Relaxed structures from a DFT study of In on P's site at the In core of the 30° Shockley partial in InP (F-43m)

They can include metastable forms and reference structures, such as a clean host or a free molecule. Learned potentials proposed many of the starting structures, and made any amorphous part.

The defect in the dipole's cell (In289P287, charge -1, net moment 1 μB), relaxed in r2SCAN:
576
Lattice="22.3452 -20.4671 0.9988 21.172 20.4671 -0.9253 0 0 16.707" pbc="T T T"
P 13.002 9.784 -0.402
In 27.546 7.221 -0.262
P 27.509 9.778 -0.258
In 15.425 10.642 -0.268
In 29.904 10.642 -0.341
P 17.892 6.39 -0.227
P 25.14 6.374 -0.202
In 20.31 7.231 -0.195
P 20.28 9.785 -0.204
In 22.693 10.631 -0.202
P 15.461 13.2 -0.24
P 22.696 13.188 -0.157
In 25.101 14.038 -0.195
In 17.88 14.054 -0.161
P 17.974 16.611 -0.064
P 25.134 16.593 -0.109
In 15.858 0.442 0.03
In 20.391 17.471 -0.048
P 13.521 -0.48 0.138
In 27.999 -2.984 0.19
In 13.546 -3.034 0.293
In 11.173 -6.568 0.486
P 11.225 -4.052 0.496
P 8.734 -7.282 0.623
In 32.889 -6.348 0.559
In 6.348 -3.004 0.742
P 6.396 -0.441 0.876
In 35.51 -2.833 0.987
In 4.062 0.47 0.999
P 42.97 -0.437 1.11
In 40.573 0.428 1.178
P 4.407 3.003 1.249
P 35.741 -0.301 1.348
In 6.859 3.832 1.308
P 6.919 6.385 1.421
In 35.932 3.879 1.521
P 9.976 -0.637 1.633
P 35.967 6.437 1.561
In 9.359 7.203 1.62
P 11.892 2.921 1.717
P 33.527 3.118 1.682
In 31.144 7.285 1.699
P 31.126 9.833 1.73
In 11.809 10.638 1.695
In 14.302 3.826 1.841
P 14.244 6.379 1.764
P 28.758 6.389 1.819
P 16.65 9.789 1.829
In 26.307 10.629 1.837
P 31.292 -0.464 1.945
P 19.18 2.977 1.948
P 26.425 2.968 1.943
In 28.826 3.826 1.87
P 21.521 6.379 1.9
In 16.665 7.234 1.852
In 23.932 7.225 1.886
P 23.9 9.781 1.882
In 19.068 10.639 1.884
P 19.09 13.196 1.927
P 26.302 13.185 1.878
In 21.502 14.049 1.941
In 26.577 0.41 2.049
In 21.594 3.824 1.958
P 21.574 16.606 2.038
In 23.981 17.471 2.006
P 24.171 -0.441 2.095
In 12.244 0.412 2.142
In 19.343 0.428 2.125
P 16.943 -0.427 2.18
P 19.529 -17.475 2.304
In 21.934 -16.618 2.255
P 22.003 -14.059 2.339
In 24.418 -13.21 2.342
In 21.991 -6.391 2.334
P 21.919 -3.836 2.254
P 29.191 -3.85 2.345
In 17.097 -2.98 2.295
In 24.335 -2.993 2.253
In 33.548 0.638 2.315
In 17.196 -13.191 2.401
P 24.437 -10.652 2.372
P 17.197 -10.635 2.428
In 19.606 -9.792 2.376
In 26.859 -9.809 2.412
P 26.842 -7.251 2.381
P 19.578 -7.236 2.356
In 14.748 -6.404 2.448
In 29.275 -6.412 2.439
P 14.704 -3.847 2.407
In 9.961 -3.101 2.478
In 31.611 -2.97 2.537
P 31.727 -10.698 2.56
In 12.371 -9.819 2.568
P 12.352 -7.268 2.611
P 34.18 -7.283 2.634
In 7.529 -6.434 2.718
In 36.59 -6.396 2.841
P 7.56 -3.883 2.78
In 7.826 0.431 2.806
P 36.751 -3.84 2.992
In 39.162 -3.004 3.067
P 2.982 -0.437 3.108
In 0.592 0.439 3.17
P 39.411 -0.45 3.268
In 37.042 0.439 3.406
P 8.136 2.929 3.38
P 37.117 3.012 3.596
In 10.593 3.725 3.746
P 10.586 6.303 3.731
In 34.771 7.268 3.664
In 32.383 3.981 3.793
P 32.342 6.513 3.791
In 13.009 7.194 3.847
P 13.02 9.755 3.8
In 29.921 10.658 3.829
P 30.034 2.973 3.946
In 27.552 7.238 3.907
P 27.519 9.795 3.915
In 15.433 10.637 3.915
P 15.461 13.198 3.943
P 15.524 2.969 3.967
In 17.95 3.821 4.021
In 25.215 3.823 4.021
P 17.884 6.377 3.951
P 25.147 6.381 3.97
In 20.303 7.227 3.982
P 20.283 9.784 3.972
In 22.696 10.636 3.974
P 22.713 13.196 4.018
In 17.883 14.041 4.026
In 25.12 14.055 3.98
In 30.135 0.389 4.068
P 22.811 2.972 4.052
P 25.194 16.617 4.066
In 20.395 17.466 4.15
P 27.738 -0.452 4.172
P 20.576 -0.436 4.197
In 15.657 0.426 4.231
In 22.972 0.42 4.173
P 17.99 16.596 4.155
P 23.133 -17.47 4.342
In 25.552 -16.608 4.344
In 20.713 -2.988 4.336
In 18.336 -16.607 4.408
P 25.629 -14.052 4.435
In 20.801 -13.199 4.433
P 23.199 -7.24 4.433
In 18.373 -6.394 4.447
P 18.311 -3.84 4.375
P 25.536 -3.847 4.37
In 27.955 -3 4.406
P 13.218 -0.435 4.367
P 18.394 -14.047 4.479
In 28.054 -13.204 4.499
P 20.81 -10.641 4.464
P 28.091 -10.643 4.513
In 15.997 -9.799 4.528
In 23.224 -9.796 4.456
P 15.97 -7.246 4.519
In 25.621 -6.402 4.456
In 13.471 -2.985 4.473
P 13.597 -10.654 4.623
In 30.524 -9.792 4.623
P 30.536 -7.221 4.559
P 33.027 -3.754 4.604
In 11.11 -6.359 4.672
In 32.974 -6.341 4.667
P 11.055 -3.767 4.689
P 8.729 -7.255 4.797
In 6.435 -2.996 4.91
In 35.498 -2.962 5.048
P 6.743 -0.437 5.001
In 4.298 0.432 5.142
In 33.603 0.649 5.116
P 42.908 -0.441 5.308
In 40.521 0.434 5.395
P 4.448 2.987 5.415
P 35.858 -0.454 5.498
In 6.885 3.823 5.464
P 6.935 6.384 5.583
In 35.951 3.911 5.696
P 35.972 6.459 5.749
In 9.367 7.212 5.785
P 11.842 2.885 5.926
P 33.566 3.104 5.854
In 31.136 7.297 5.894
P 31.122 9.842 5.91
In 11.803 10.669 5.851
In 14.277 3.788 6.036
In 28.81 3.834 6.011
P 14.236 6.347 5.957
P 28.751 6.396 5.989
In 16.659 7.217 6.03
P 16.652 9.776 6.009
In 26.304 10.626 6.01
P 19.185 2.977 6.12
P 26.412 2.972 6.113
In 21.596 3.824 6.131
P 21.522 6.379 6.073
In 23.933 7.223 6.057
P 23.899 9.779 6.057
In 19.072 10.627 6.063
P 19.099 13.184 6.106
P 26.296 13.18 6.059
In 21.51 14.044 6.116
P 31.468 -0.386 6.151
In 26.539 0.416 6.244
P 21.595 16.602 6.215
In 23.997 17.481 6.169
P 16.962 -0.438 6.274
P 24.143 -0.441 6.284
In 19.355 0.427 6.256
In 21.93 -16.61 6.438
P 21.908 -3.837 6.442
In 17.093 -2.989 6.447
In 24.32 -2.992 6.442
P 19.524 -17.472 6.488
P 22.004 -14.051 6.516
In 24.417 -13.193 6.521
P 24.447 -10.636 6.547
P 19.574 -7.234 6.542
In 21.987 -6.392 6.518
P 14.702 -3.858 6.532
P 29.255 -3.811 6.508
In 17.205 -13.185 6.581
P 17.199 -10.63 6.615
In 19.607 -9.79 6.559
In 26.872 -9.79 6.593
P 26.865 -7.23 6.555
In 14.752 -6.412 6.604
In 29.296 -6.374 6.626
In 31.686 -2.909 6.584
In 12.102 0.403 6.565
P 31.731 -10.683 6.735
In 12.369 -9.825 6.703
P 12.354 -7.275 6.698
P 34.17 -7.229 6.799
In 7.524 -6.449 6.906
In 9.927 -3.099 6.918
In 36.601 -6.401 7.031
P 7.53 -3.902 7
P 36.664 -3.843 7.163
In 39.099 -2.992 7.229
P 3.018 -0.424 7.199
In 7.684 0.452 7.233
In 0.622 0.44 7.294
P 39.32 -0.436 7.475
In 36.922 0.453 7.625
P 8.093 2.97 7.58
P 9.933 -0.627 7.745
P 37.102 3.012 7.771
In 34.754 7.288 7.847
In 10.563 3.75 7.941
In 32.362 3.904 7.941
P 10.577 6.326 7.908
P 32.347 6.461 7.956
In 13 7.218 8.016
P 13.009 9.787 7.961
In 29.904 10.644 8.01
P 15.559 2.968 8.142
P 29.992 3.008 8.107
P 17.896 6.387 8.129
P 25.136 6.378 8.147
In 27.539 7.231 8.081
P 27.506 9.786 8.091
In 15.436 10.636 8.089
P 15.467 13.196 8.124
In 30.174 0.457 8.174
P 22.801 2.972 8.231
In 17.969 3.837 8.194
In 25.209 3.822 8.198
In 20.314 7.227 8.161
P 20.286 9.781 8.153
In 22.698 10.628 8.153
P 22.701 13.184 8.199
In 17.89 14.045 8.196
In 25.105 14.036 8.16
P 25.144 16.591 8.247
P 27.776 -0.43 8.317
P 17.973 16.602 8.3
In 20.393 17.472 8.312
P 20.522 -0.43 8.38
In 15.86 0.438 8.384
In 22.927 0.418 8.355
P 23.146 -17.47 8.511
In 25.566 -16.608 8.504
P 25.564 -3.834 8.535
In 20.681 -2.982 8.511
P 13.522 -0.481 8.492
In 18.331 -16.617 8.591
P 25.635 -14.052 8.601
In 20.799 -13.203 8.613
P 20.817 -10.644 8.641
In 23.231 -9.794 8.635
P 23.211 -7.237 8.608
In 18.355 -6.39 8.626
In 25.632 -6.39 8.631
P 18.277 -3.833 8.553
In 13.546 -3.035 8.646
In 27.989 -2.977 8.563
P 18.392 -14.055 8.658
In 28.064 -13.214 8.668
P 28.093 -10.65 8.689
In 15.978 -9.793 8.706
P 15.947 -7.236 8.7
P 30.529 -7.221 8.741
P 32.986 -3.743 8.71
P 13.567 -10.622 8.803
In 30.522 -9.793 8.804
In 11.173 -6.567 8.838
P 11.225 -4.051 8.849
In 32.956 -6.32 8.852
P 8.734 -7.28 8.975
In 6.355 -3.003 9.097
In 35.421 -2.93 9.233
P 6.401 -0.44 9.231
In 4.069 0.474 9.356
P 42.966 -0.436 9.465
In 40.566 0.423 9.539
P 4.413 3.009 9.604
P 35.624 -0.394 9.651
In 6.864 3.84 9.661
P 6.924 6.395 9.775
In 35.923 3.886 9.877
P 35.964 6.44 9.914
P 9.979 -0.638 9.987
P 33.517 3.131 10.031
In 9.363 7.215 9.971
In 31.14 7.291 10.05
In 11.798 10.682 10.028
P 11.894 2.92 10.07
P 14.249 6.375 10.117
P 31.125 9.838 10.083
In 14.305 3.823 10.195
In 28.807 3.853 10.204
P 28.75 6.409 10.163
In 16.669 7.232 10.207
In 23.935 7.224 10.241
P 16.654 9.788 10.187
P 23.902 9.78 10.238
In 19.073 10.634 10.239
In 26.308 10.628 10.192
P 26.305 13.184 10.233
P 31.254 -0.441 10.291
P 19.181 2.977 10.303
P 26.414 2.977 10.288
In 21.595 3.823 10.315
P 21.523 6.378 10.256
P 19.092 13.19 10.286
In 21.505 14.044 10.296
P 24.151 -0.438 10.438
In 26.551 0.42 10.389
P 21.583 16.602 10.388
In 23.987 17.47 10.358
P 16.944 -0.428 10.536
In 12.247 0.411 10.495
In 19.344 0.428 10.48
In 21.937 -16.617 10.611
P 21.9 -3.839 10.6
In 24.309 -2.991 10.594
P 19.532 -17.481 10.661
P 22.005 -14.058 10.692
In 24.421 -13.206 10.696
P 24.444 -10.648 10.724
In 19.604 -9.794 10.729
P 19.574 -7.239 10.708
P 26.853 -7.242 10.732
In 21.986 -6.393 10.686
P 29.219 -3.829 10.681
In 17.096 -2.981 10.65
In 31.648 -2.945 10.711
In 33.501 0.661 10.679
In 17.194 -13.193 10.755
P 17.195 -10.637 10.781
In 26.867 -9.8 10.769
In 14.747 -6.403 10.802
In 29.279 -6.385 10.81
P 14.703 -3.846 10.762
In 9.965 -3.102 10.833
P 31.728 -10.68 10.916
In 12.368 -9.814 10.922
P 12.351 -7.264 10.965
P 34.159 -7.213 10.976
In 7.531 -6.435 11.073
P 7.564 -3.884 11.135
In 36.593 -6.392 11.201
In 7.83 0.432 11.16
P 36.652 -3.833 11.312
In 39.1 -3.01 11.392
P 2.982 -0.437 11.459
In 0.592 0.438 11.523
P 39.364 -0.457 11.608
In 36.965 0.368 11.734
P 8.137 2.93 11.731
P 37.095 2.96 11.93
In 34.768 7.274 12.017
In 10.594 3.727 12.097
In 32.371 3.991 12.144
P 10.586 6.307 12.08
P 32.339 6.522 12.142
P 13.009 9.773 12.125
In 13.004 7.208 12.185
In 29.922 10.658 12.185
P 15.526 2.969 12.322
P 30.009 3.016 12.275
P 17.887 6.376 12.307
P 25.148 6.381 12.326
In 20.306 7.226 12.339
In 27.552 7.239 12.265
P 20.284 9.783 12.329
P 27.52 9.796 12.272
In 15.425 10.646 12.263
In 22.697 10.634 12.33
P 15.445 13.206 12.305
In 25.122 14.053 12.335
In 30.069 0.446 12.375
P 22.812 2.971 12.409
In 17.952 3.82 12.377
In 25.217 3.823 12.378
P 22.714 13.194 12.373
In 17.87 14.043 12.374
P 25.196 16.615 12.42
P 27.698 -0.446 12.505
In 22.972 0.419 12.529
P 17.97 16.598 12.467
In 20.379 17.464 12.481
P 20.577 -0.437 12.553
In 15.66 0.426 12.587
P 23.135 -17.471 12.695
In 25.553 -16.608 12.698
P 25.508 -3.85 12.696
P 18.31 -3.841 12.73
In 20.712 -2.989 12.692
In 27.92 -2.996 12.719
P 13.22 -0.435 12.722
In 18.312 -16.63 12.756
P 18.383 -14.065 12.83
P 25.629 -14.052 12.789
In 20.79 -13.21 12.785
P 20.805 -10.65 12.815
In 23.219 -9.802 12.808
P 23.195 -7.246 12.782
In 18.373 -6.395 12.801
In 25.616 -6.403 12.808
P 32.967 -3.708 12.829
In 13.473 -2.985 12.829
In 28.054 -13.203 12.855
P 28.091 -10.643 12.869
In 15.997 -9.798 12.881
P 15.97 -7.245 12.872
P 30.532 -7.217 12.917
P 13.596 -10.649 12.976
In 30.521 -9.786 12.987
In 11.11 -6.357 13.028
In 32.952 -6.288 13.042
P 11.057 -3.766 13.045
P 8.73 -7.255 13.153
In 6.437 -2.997 13.264
In 35.432 -2.968 13.425
P 6.743 -0.438 13.353
In 4.297 0.429 13.494
In 33.565 0.656 13.475
P 42.89 -0.442 13.649
In 40.498 0.427 13.735
P 4.447 2.982 13.768
In 6.884 3.817 13.816
P 35.814 -0.457 13.867
P 6.932 6.375 13.936
In 35.945 3.905 14.027
P 35.971 6.455 14.093
In 9.364 7.207 14.136
P 33.557 3.113 14.202
In 11.798 10.679 14.188
P 11.841 2.886 14.278
P 14.23 6.356 14.299
P 28.752 6.396 14.348
In 31.137 7.296 14.252
P 31.124 9.842 14.266
P 31.379 -0.31 14.418
In 14.274 3.795 14.384
In 28.813 3.834 14.372
P 21.524 6.377 14.43
In 16.654 7.223 14.381
In 23.936 7.221 14.415
P 16.644 9.782 14.358
P 23.899 9.778 14.414
In 19.064 10.633 14.414
In 26.306 10.623 14.369
P 26.296 13.177 14.415
P 19.188 2.976 14.476
P 26.415 2.971 14.47
In 21.601 3.822 14.489
P 19.09 13.19 14.456
In 21.503 14.047 14.465
In 23.987 17.479 14.517
P 16.966 -0.437 14.631
P 24.144 -0.445 14.641
In 19.36 0.426 14.615
In 26.54 0.414 14.601
P 21.581 16.605 14.554
P 19.515 -17.478 14.833
In 21.921 -16.615 14.786
P 21.913 -3.839 14.795
P 29.178 -3.815 14.797
In 17.097 -2.989 14.805
In 24.328 -2.997 14.792
In 31.57 -2.823 14.796
P 21.996 -14.057 14.868
In 17.202 -13.187 14.93
In 24.409 -13.2 14.873
P 24.436 -10.644 14.898
In 19.606 -9.792 14.91
In 26.86 -9.798 14.947
P 19.575 -7.236 14.894
P 26.853 -7.24 14.904
In 21.988 -6.394 14.87
P 14.705 -3.857 14.888
In 12.102 0.405 14.917
P 17.198 -10.632 14.966
In 14.753 -6.412 14.959
In 29.283 -6.374 14.984
P 31.728 -10.694 15.088
In 12.371 -9.824 15.058
P 12.355 -7.275 15.054
P 34.139 -7.232 15.161
In 7.524 -6.45 15.262
In 9.926 -3.1 15.273
In 36.564 -6.378 15.391
P 7.529 -3.903 15.355
P 36.668 -3.825 15.523
P 3.01 -0.426 15.547
In 39.095 -3.001 15.555
In 0.611 0.434 15.638
In 7.682 0.449 15.586
P 39.325 -0.442 15.822
P 8.091 2.966 15.934
In 36.941 0.477 15.963
P 9.932 -0.628 16.097
P 37.106 3.034 16.106
In 34.758 7.282 16.198
In 10.561 3.748 16.294
In 32.367 3.899 16.302
P 10.575 6.322 16.26
P 32.35 6.457 16.312
In 12.997 7.219 16.364
In 30.184 0.442 16.529
P 15.555 2.974 16.493
P 29.998 3 16.469
In 17.966 3.84 16.546
P 22.809 2.968 16.589
In 25.218 3.817 16.559
P 20.531 -0.431 16.739
P 27.783 -0.435 16.675
In 22.938 0.413 16.716
P 23.134 -17.478 16.859
In 18.335 -16.607 16.937
In 25.554 -16.623 16.855
P 18.287 -3.833 16.909
P 25.568 -3.837 16.892
In 33.036 -3.631 16.926
In 20.694 -2.984 16.87
P 25.617 -14.07 16.953
P 18.394 -14.048 17.009
In 20.799 -13.2 16.966
In 28.044 -13.244 17.019
P 28.059 -10.69 17.04
P 20.815 -10.642 16.994
In 23.229 -9.795 16.988
P 23.209 -7.239 16.961
In 18.358 -6.389 16.98
In 25.63 -6.394 16.982
In 15.98 -9.794 17.059
P 30.481 -7.301 17.087
P 15.95 -7.236 17.054
P 13.57 -10.627 17.155
In 30.484 -9.843 17.155
